Formula	Case	Functional	Remark	a-axis soft-mode frequency [cm-1]	Soft TO mode frequency for E ∥ b [cm-1]	c-axis soft-mode frequency [cm-1]	Soft-mode share of the a-axis lattice permittivity	Relative contribution of the soft mode to the lattice dielectric constant along b	Soft-mode fraction of the ionic dielectric tensor component ε_ion,cc
rutile-phase TiO2 containing 1 Mg and 2 Sb in place of Ti atoms per 8 formula units	lowest arrangement found, stress-free, space group Imm2, the ideal rutile cell's axes a ≤ b	PBEsol	the same calculation in r2SCAN+rVV10 missed its lab check; the cell is polar, so this may be a frozen ferroelectric's response; its symmetry isn't settled; undoped rutile TiO2 comes out much too soft	-4	-4	157	0.99	0.99	0.16
RP-phase Sr5Ti4O13	(001) film clamped to the lattice of SrMoO3, space group Cmc21, the ideal Ruddlesden-Popper cell's axes a ≤ b	r²SCAN+rVV10	this method missed its lab check; the cell is polar, so this may be a frozen ferroelectric's response; r2SCAN+rVV10 missed a lab check of how strain shifts anatase's soft mode	116	116	173	0.40	0.40	0.20
rutile TiO2 supercell (8 formula units) with 1 Si substituting for Ti	(110) film at 0% biaxial strain, space group C2/m, the ideal rutile cell's axes a ≤ b	PBEsol	the same calculation in r2SCAN+rVV10 missed its lab check; for one orientation of the dopants; r2SCAN+rVV10 missed a lab check of how strain shifts anatase's soft mode; undoped rutile TiO2 comes out much too soft	79	79	114	0.13	0.13	0.48
anatase TiO2 supercell of 8 formula units containing 2 W substituted for Ti and 1 Ti vacancy	lowest arrangement found, stress-free, space group P2, the ideal anatase cell's axes a ≤ b	LDA	the same calculation in r2SCAN+rVV10 missed its lab check	191	191	295	0.14	0.14	0.13
Ruddlesden-Popper Sr3Ti2O7 with 2 Pb for Sr in 2 formula units	lowest arrangement found, stress-free, space group P-1, the ideal Ruddlesden-Popper cell's axes a ≤ b	LDA	the same calculation in r2SCAN+rVV10 missed its lab check	116	141	68	0.75	0.47	0.14
8-formula-unit SrTiO3 perovskite supercell with 4 Ca substituted for Sr	one quasi-random cell, (001) film clamped to the lattice of SrMoO3, space group Pm, pseudocubic axes a ≤ b	r²SCAN+rVV10	this method missed its lab check; the perovskite cell's tilts and polarity may come from its cation order; for one orientation of the dopants; the cell is polar, so this may be a frozen ferroelectric's response; r2SCAN+rVV10 missed a lab check of how strain shifts anatase's soft mode; omits the quantum motion that keeps real SrTiO3 non-polar	170	71	108	0.11	0.44	0.17
RP-phase Sr2TiO4	(001) film at +3% biaxial strain, space group Fmm2, the ideal Ruddlesden-Popper cell's axes a ≤ b	r²SCAN+rVV10	this method missed its lab check; functionals give different space groups; the cell is polar, so this may be a frozen ferroelectric's response; r2SCAN+rVV10 missed a lab check of how strain shifts anatase's soft mode	83	83	220	0.63	0.63	0.31
perovskite SrZrO3	(110) film at +2% biaxial strain, space group Pnma, pseudocubic axes a ≤ b	LDA	the same calculation in r2SCAN+rVV10 missed its lab check; r2SCAN+rVV10 missed a lab check of how strain shifts anatase's soft mode	143	143	108	0.15	0.15	0.41